{"compound": "Sb2AsSe2", "space_group": "C2/m", "system": "sheet, 2 layers", "method": "HSE06+D3", "ionization potential [eV]": 4.59}
{"compound": "monoclinic BaMoO4", "space_group": "P2_1/m, #11", "system": "(001) slab, thickness t = 7.5 Å", "method": "PBEsol", "ionization potential [eV]": 5.90}
{"compound": "tetragonal YCuOSe", "space_group": "P4/nmm, #129", "system": "(100) slab, thickness t = 3.8 Å", "method": "r²SCAN", "ionization potential [eV]": 4.15}
{"compound": "orthorhombic Ag2SiS3", "space_group": "Cmc2_1, #36", "system": "(100) slab, thickness t = 17.1 Å", "method": "HSE12s", "ionization potential [eV]": 6.44}
{"compound": "orthorhombic RhAsTe", "space_group": "Pca2_1, #29", "system": "(100) slab, thickness t = 9.2 Å", "method": "r²SCAN", "ionization potential [eV]": 4.93}
{"compound": "triclinic V2Se3", "space_group": "P-1, #2", "system": "(001) slab, thickness t = 7.8 Å", "method": "r²SCAN", "remark": "not the ground state", "ionization potential [eV]": 5.22}
{"compound": "monoclinic Sc2Te3", "space_group": "P2_1/m, #11", "system": "(010) slab, thickness t = 10.1 Å", "method": "MS1", "ionization potential [eV]": 5.37}
{"compound": "trigonal NaLiBe2As2", "space_group": "P-3m1, #164", "system": "(11-20) slab, thickness t = 3.8 Å", "method": "sX-LDA", "ionization potential [eV]": 4.55}